Calculated properties

In the lab, Mn3O6Te (R-3) shows a density of 5.19 g/cm³ (Mg3TeO6 type, pycnometry).
Task: estimate the r²SCAN+U result for Mn3O6Te in #148.
Answer: density ρ 5.28 g/cm³ and signed distance to the hull of all other phases (positive above) 9 meV/atom

In the lab, N4Zr3 (phase not stated) shows a density of 5.9 g/cm³.
Q: What does r2SCAN give for N4Zr3 in #62 (non-spin-polarized)?
A: The density ρ is 6.62 g/cm³ and the atomization energy per atom is 6.91 eV atom⁻¹.